Simulation summary

TaRuIrCo (space group Pmmm) was studied in SevenNet-l3i5 (machine-learned potential), where its lowest zone-center optical phonon frequency (negative if imaginary) equals 84.75 cm^-1.